Computed values

[B3LYP-D4/C-PCM with no outer waters] [PtCl5(OH)]²⁻(aq), geometry: octahedral, multiplicity: 1: min. bond length (Pt-Cl) = 2.369 Å, max. Pt-Cl bond distance = 2.387 Å, platinum–hydroxide bond length = 2.025 Å